Calculated properties

Ta2Ru5Co (P4/mmm), +3% biaxial strain in the (100) plane | PET-OMat-S (machine-learned potential) | energy relative to the unstrained cell 22.29 meV/atom | mean in-plane stress, positive in tension 7.883 GPa
HfMn2As2 (#139) | PBEsol | formation energy -0.3 eV/atom
Fe12NiPd3 (#221) | EAM (force field) (remark: without LO-TO splitting) | highest zone-center phonon frequency 303 cm-1
MnIr2In4 (#166) | r2SCAN (remark: not the ground state) | lowest optical phonon at the zone centre (negative if imaginary) 56.69 cm⁻¹
WCo2 (#12), at 6 GPa | PBEsol | volume 12 Å³/atom
Ru6Cu2IrCo6 (#8), +1.6% uniaxial strain along [001], other dimensions held | r2SCAN (remark: not the ground state) | calculated band gap 0.0 eV
MnBeSeTe (#156) | LDA | net magnetic moment 1.2 μB/atom
Mg6MnAs2 (#189), P-62m order with 50% unlike pairs | mBEEF | net magnetic moment 0.5 μB/atom
Ti4CrMoNi2 (#123) | LDA | density of states within about 0.2 eV of the Fermi level 0.905 states/eV per atom
SiO2 (silica) (#9), +1.5% shear strain between [010] and [001] | HSE06+BSE | binding energy of the lowest direct exciton 1.370 eV | refractive index at 589 nm with excitons 1.535; vs measured: unstrained SiO2 (tridymite, Cc): refractive index 1.47 (at 589 nm, average over directions); unstrained SiO2 (α-quartz, P3121): exciton binding energy 0.6 eV (single crystal, approximate, absorption edge minus first exciton peak)
Co4Ni (#71), +2% biaxial strain in the (100) plane | PBEsol | lattice constant a 2.406 Å | lattice constant b 3.554 Å | lattice constant c 12.45 Å | density 9.185 g/cm³ | mean distance to the nearest neighbour 2.406 Å | shortest distance from Ni to its first shell of neighbours 2.406 Å
Ca2RhO4 (I4/mmm) | PBEsol (remark: doubtful: two programs disagree under PBEsol) | volume 12 Å³/atom
Al4N2PAs (#25) | r2SCAN+D3(BJ) | median energy of the optical transitions 4.812 eV
Au2Si (#225) | r2SCAN | density of states within about 0.2 eV of the Fermi level 0.345 states/eV per atom | mean Fermi velocity 12.20 10⁵ m/s | shear modulus (Hill average) 31.53 GPa | Young's modulus (Hill average) 87.67 GPa | elastic constant C11 175.1 GPa | elastic constant C12 111.8 GPa
YFe2Ge2 (#139), +2.25% biaxial strain in the (001) plane | MVS | density of states within about 0.2 eV of the Fermi level 0.806 states/eV per atom | spin polarisation near the Fermi level -61.14 % | largest spin moment on one atom 2.544 μB
Sr2P2O2Se3 (#12) | B1WC | calculated smallest direct gap 1.647 eV
Pd2GeS6 (#12) | PBEsol (remark: doubtful: it includes the strain energy of another functional's geometry) | formation energy -0.3 eV/atom
Rh5Ag (#65) | SevenNet-0 (machine-learned potential) | lowest optical phonon at the zone centre (negative if imaginary) 85.41 cm⁻¹
CIN (#160), at 4 GPa | HSE06+D3 | lattice constant a 6.131 Å | lattice constant c 5.729 Å | density 4.085 g/cm³ | mean distance to the nearest neighbour 1.435 Å | shortest distance from I to its first shell of neighbours 1.994 Å | longest distance from I to its first shell of neighbours 1.994 Å; vs measured: CIN (hexagonal, R3m) at ambient pressure: a = 6.87, c = 6.02 Å
Hf2Ta2SSe7 (P3m1) | HSE06+D3(BJ) | calculated band gap 0.0 eV
RhCo7 (#187) | PBEsol | net magnetic moment 1.5 μB/atom
Ni5Al4Ge (P4/mmm) | PBEsol | volume 12 Å³/atom
MnCr2GeS6 (#146), R3 order with 75% unlike pairs | r2SCAN | volume 18 Å³/atom
C2H6Hg2O6S2 (#15), at 3 GPa | r2SCAN+D3(BJ) | mean electron effective mass 0.66 m_e
Y3Co7Ru2 (#166) | PBEsol | formation energy -0.1 eV/atom
ordered Ba0.25Sr0.75PtTe (#12), +0.5% uniaxial strain along [010] | r2SCAN | longest distance from Ba to its first shell of neighbours 3.528 Å | mean transverse strain -0.187 %
As2STe2 (#166) | rev-vdW-DF2 | shear modulus (Hill average) 24.05 GPa | Young's modulus (Hill average) 59.27 GPa | elastic constant C11 104.4 GPa | elastic constant C12 22.02 GPa | elastic constant C13 19.78 GPa
Ti6Ge2Si (#189) | HSE06 | calculated band gap 0.0 eV
ordered In0.75Ga0.25As (#139), at 2 GPa | r2SCAN+D3(BJ) | density of states within about 0.2 eV of the Fermi level 0.520 states/eV per atom
RhAl2Cu2 (P4/m), -1% biaxial strain in the (001) plane | PBEsol | lattice constant a 6.155 Å | lattice constant c 3.408 Å | density 7.303 g/cm³ | mean distance to the nearest neighbour 2.551 Å | shortest distance from Cu to its first shell of neighbours 2.533 Å | longest distance from Cu to its first shell of neighbours 2.812 Å
SrAg2BiF8 (#2) | r2SCAN | density of states within about 0.4 eV of the Fermi level 0.496 states/eV per atom
Pd3Al (#139) | r2SCAN | density of states within about 0.2 eV of the Fermi level 0.429 states/eV per atom | mean Fermi velocity 5.788 10⁵ m/s | energy relative to the Pm-3m structure -7.11 meV/atom